{"formula": "Cl replacing Al at the (101)[010] STGB in θ-CuAl2", "case": "solute at the Al site with the most free volume, 1 atom per 0.92 nm²", "xc": "DFT-r2SCAN", "remark": "not checked against measurements; a lower structure of the clean boundary exists; the solute relaxes over 1 Å off that site", "segregation energy relative to a substitutional site in bulk CuAl2 (negative = favorable segregation) [eV]": -1.12}